According to r²SCAN, a Zn atom (bonded to 4 O; 3.59 Å from the defect) at interstitial H (charge -1; as a hydroxyl; nearest metals Ga at 2.4 Å, Zn at 2.5 Å, Ga at 3.1 Å, Ga at 3.6 Å and Zn at 3.6 Å) in amorphous InGaZnO4 of low density (5.24 g/cm³) (remark: such values missed their lab check; a learned potential made the glass; it may ionize in a larger cell; metals trap two of the electrons, and in HSE06 such forms are almost never as stable as charge +1; includes a lasting rearrangement of the glass) has a nuclear quadrupole coupling constant C_Q of ⁶⁷Zn of 22.0 MHz and an EFG asymmetry parameter η of 0.34.